Calculated properties

## Cd5SSeTe3 (Cm), (010) surface, 8.9 Å film
GGA-PBEsol results
surface energy: 0.28 J/m²

## ScPdSi (Pnma), Sn replacing Si (Sn_Si), 1 of 8 replaced
HSE06 results
density of states within about 0.4 eV of the Fermi level: 0.340 states/eV per atom